Computed values

LiGe (I41/amd, #141) by PET-OMat-S (machine-learned potential) → heat of formation -0.28 eV/atom